Q: What does r²SCAN give for Mg2AuZn3 (Fmmm)?
A: The reflectance (450 nm) is 75 %, the reflectance (550 nm) is 66 %, the reflectance (633 nm) is 66 % and the reflectance (650 nm) is 67 %.